[rSCAN] Ag₂CsKS₄Zr in P2, monoclinic (remark: doubtful: it includes the strain energy of another functional's geometry): mixing energy relative to K₂Ag₂ZrS₄ and Cs₂Ag₂ZrS₄ in the C222 structure = 2.941 meV per atom